Task: estimate the r²SCAN result for Na2ZnPbSeS3 (space group No. 8).
Answer: mass density 3.869 g/cm³, mean distance to the closest neighbouring atom 2.478 Å, lattice parameter a 8.007 Å, unit cell dimension b 7.894 Å, unit-cell edge length c 7.728 Å and conventional-cell β 119.8 °

Q: What does r²SCAN give for Ag2HgSiO4 (space group I-42m)?
A: The mass density is 7.285 g/cm³, the mean distance to the closest neighbouring atom is 1.893 Å, the lattice parameter a is 4.720 Å, the unit-cell edge length c is 10.40 Å and the mean Hg-site bond distance (CN = 4) is 2.247 Å.

Task: estimate the r2SCAN+D3(BJ) result for SnMoS3Te (space group P3m1) (at 4 GPa).
Answer: mass density 5.950 g/cm³, mean distance to the closest neighbouring atom 2.589 Å and mean Sn-site bond distance (CN = 3) 2.491 Å

Q: What does r²SCAN give for CuTlSSe (space group No. 24)?
A: The mass density is 6.571 g/cm³, the mean distance to the closest neighbouring atom is 2.403 Å, the lattice parameter a is 5.744 Å, the unit cell dimension b is 5.765 Å, the unit-cell edge length c is 11.57 Å and the mean Tl-site bond distance (CN = 4) is 2.661 Å.